DFT results

crystal  symmetry  system  method  remark  defect formation energy [eV]
TiNi2CuAl2  Amm2  neutral Al vacancy (next to 4 Al, 2 Cu, 6 Ni and 2 Ti), 24-atom cell, from the pure elements  HSE  doubtful: it includes the strain energy of another functional's geometry  1.85
orthorhombic Rb2As3  Fmmm, no. 69  neutral vacant rubidium site (Va_Rb) (10-fold site), in the arsenic-rich limit, using a cell of 30 atoms  WC  doubtful: it includes the strain energy of another functional's geometry  1.26
monoclinic Ca5As4P4  C2/m, no. 12  neutral vacant calcium site (Va_Ca) (site 2 of 3), pure-element reservoirs, 26-atom supercell  GGA-PBEsol  doubtful  4.75
rhombohedral MnCr2GeSe6  R3, no. 146  neutral interstitial chromium (Cr_i), pure-element reservoirs, 30-atom supercell  r²SCAN+rVV10  doubtful: it includes the strain energy of another functional's geometry  -1.41
MgLaPt4Al2  R-3m  neutral Pt interstitial, 32-atom cell, from the pure elements  GGA-PBEsol  -  0.53
monoclinic Sr3Ga3Al2  P21/m, no. 11  neutral vacant strontium site (Va_Sr) (15-fold site), pure-element reservoirs, 32-atom supercell  PET-OMAD-S (machine-learned potential)  -  1.97
tetragonal K5CoSeO2  P4/mmm, no. 123  neutral vacant selenium site (Va_Se), pure-element reservoirs, 36-atom supercell  r²SCAN  -  4.57
orthorhombic CdHg2SeTe2  Imm2, no. 44  neutral vacant tellurium site (Va_Te) (next to 2 Cd and 2 Hg), pure-element reservoirs, 30-atom supercell  GGA-PBEsol  -  1.75
orthorhombic RbPS3  Immm, no. 71  neutral sulfur-on-phosphorus antisite defect (S_P), pure-element reservoirs, 40-atom supercell  PET-OMat-S (machine-learned potential)  -  2.61
rhombohedral Nb4Rh  R-3m, no. 166  neutral interstitial carbon (C_i), in the niobium-rich limit, using a cell of 35 atoms  MACE-MPA-0 (machine-learned potential)  -  0.07
orthorhombic MgSnO2  Aem2, no. 39  neutral vacant tin site (Va_Sn), pure-element reservoirs, 32-atom supercell  r²SCAN+D3(BJ)  -  0.27
hexagonal Zr2V3Pt  P63/mmc, no. 194  neutral platinum-on-zirconium antisite defect (Pt_Zr), pure-element reservoirs, 36-atom supercell  HSE  doubtful: it includes the strain energy of another functional's geometry  -0.01